Q: What does PBEsol on r²SCAN geometries give for the recoil ejection of HfCl3 from the surface of chlorinated monoclinic-phase HfO₂(-111), 2.3 nm⁻² terminal Cl plus 6.9 nm⁻² bridging Cl (HfCl₃ with its shared ligands kicked outward normal to the surface, its Hf bonded to 4 surface O atoms and its Cl atoms making 5 bonds to surface Hf, Hf 2.16 Å under the uppermost atom, 1.31 nm², 0 K) (remark: not checked against measurements)?
A: The frozen-atom removal energy (to take neutral HfCl3 far away with every atom frozen) is 14.93 eV.